* Sr2LuTaN4 (P2/c): Meep, on r2SCAN with the gap of HSE06 WGP extinction ratio at 193 nm 41.3 dB, wire-grid polarizer transmittance at 193 nm 27 %
* La<sub>16</sub>As<sub>2</sub>O<sub>16</sub>Te<sub>3</sub>Se<sub>2</sub> (C2/m): Meep, on r2SCAN+rVV10 with the gap of HSE06 WGP extinction ratio at 193 nm 37.3 dB, wire-grid polarizer transmittance at 193 nm 24 %